TaPt2 on ZnO(000-1) by DFT (r2SCAN) → interface energy 1.12 J/m²
PdSi on ZnO(10-10) by DFT (r2SCAN) → interface energy -0.24 J/m²